Cu2CTe3 (P21/m)
functional: r2SCAN+rVV10
density: 6.44 g/cc
formation energy with respect to competing phases: 33 meV per atom
cohesive energy per atom: 3.93 eV atom⁻¹
density of states at the Fermi level: 0.25 per eV per atom

BiHg3Se4I (P63mc)
functional: r2SCAN
formation energy per atom: -0.3 eV atom⁻¹